Computed values

We ran r2SCAN+rVV10 on monoclinic GdInCl6 (C2) and found that its ΔEf is -2.0 eV per atom.
When triclinic BaPu2F8 (P-1) is calculated with r2SCAN+U, the ΔEf is -4.2 eV per atom.
When triclinic C20H13Cl2N3 (P-1) is calculated with r2SCAN+rVV10, the ΔEf is 0.0 eV per atom.
We ran r2SCAN+U on orthorhombic BaLaCoO4 (P2_12_12_1) and found that its ΔEf is -2.7 eV per atom.
We ran r2SCAN+rVV10 on Rb2BaMgBi2 (Pmc21) and found that its ΔEf is -0.8 eV per atom.
When perovskite MgNi3C is calculated with r²SCAN, the ΔEf is -0.1 eV per atom.
When Ba4SrMg (P4/mmm) is calculated with r²SCAN, the ΔEf is 0.0 eV per atom.
When monoclinic Na2MgHf2Te6 (C2/m) is calculated with r2SCAN+rVV10, the ΔEf is -1.0 eV per atom.
We ran r²SCAN on orthorhombic FeNi14Ru (Amm2) and found that its ΔEf is 0.0 eV per atom.
When tetragonal Sr5InAl2 (I4/mcm) is calculated with r²SCAN, the ΔEf is -0.3 eV per atom.
We ran r2SCAN+rVV10 on GaPaCl5 (C2/c) and found that its ΔEf is -1.8 eV per atom.
When GaSiTe3 (P-31m) is calculated with r2SCAN+rVV10, the ΔEf is -0.2 eV per atom.
When Y2Pd2Sn (P4/mbm) is calculated with r²SCAN, the ΔEf is -1.0 eV per atom.
When triclinic AgMgPO4 (P-1) is calculated with r²SCAN, the ΔEf is -2.2 eV per atom.
When orthorhombic LiSr2AlSi2 (Ibam) is calculated with r²SCAN, the ΔEf is -0.5 eV per atom.
We ran r2SCAN+rVV10 on orthorhombic Al2Po3 (Imm2) and found that its ΔEf is -0.3 eV per atom.
We ran r²SCAN on NiSnSe (Pca21) and found that its ΔEf is -0.3 eV per atom.
When Sr3PdAu2 (Cmmm) is calculated with r²SCAN, the ΔEf is -0.7 eV per atom.
We ran r2SCAN+rVV10 on RbNa2Sn2Br7 (Imm2) and found that its ΔEf is -1.3 eV per atom.
When orthorhombic Sr2NiZn3 (Pmm2) is calculated with r²SCAN, the ΔEf is -0.2 eV per atom.
When orthorhombic La3Ru2Ge7 (Cmmm) is calculated with r²SCAN, the ΔEf is -0.7 eV per atom.
When AlNpF6 (Fm-3m) is calculated with r2SCAN+U, the ΔEf is -3.9 eV per atom.
When hexagonal Y3Pd3Al2 (P6_3/mcm) is calculated with r²SCAN, the ΔEf is -0.8 eV per atom.
When monoclinic AuCrS4 (P2/m) is calculated with r²SCAN, the ΔEf is -0.5 eV per atom.